Computed values

Within r2SCAN+rVV10, the reaction O-H* + SiMeCl3 → O-SiMeCl2* + HCl (first ligand exchange) on hydroxylated monoclinic HfO2(-111), with 2.3 terminal OH and 2.3 bridging OH per nm² (1.31 nm² cell) (remark: not checked against measurements) is found to have a reaction energy from separated reactants to separated products of -0.93 eV, a net energy change from isolated reactants to isolated products at the most favorable site examined of -1.11 eV, a reaction energy ΔE from non-interacting reactants to adsorbed products, desorption not included of -1.58 eV and an energy change on desorption of the product molecule (adsorbed → gas) of 0.64 eV. Within r2SCAN meta-GGA, an O atom (bonded to 3 Ga; 3.05 Å from the defect) at an O vacancy (charge 0; the missing O was bonded to 2 Ga; nearest metals Ga at 1.4 Å, Ga at 1.6 Å, Ga at 2.7 Å, Ga at 3.6 Å and Ga at 3.6 Å) in amorphous Ga<sub>2</sub>O<sub>3</sub> (a-Ga<sub>2</sub>O<sub>3</sub>) (remark: not checked against measurements; a learned potential made the glass; with the core hole its sign may differ) is found to have an O 1s binding energy shift in the initial-state approximation, relative to the O mean in the pristine film of 0.17 eV and an initial-state contribution to the O 1s binding energy shift, referenced to the same atom with no defect present of -0.12 eV.